- praseodymium cobalt copper boride (Pr2Co3CuB4) in C222: PBEsol+SOC (remark: doubtful: the cell and its end members may not have kept one structure) enthalpy of mixing ΔH_mix from the I4/mmm end members PrCo2B2 and PrCu2B2 48.60 meV/atom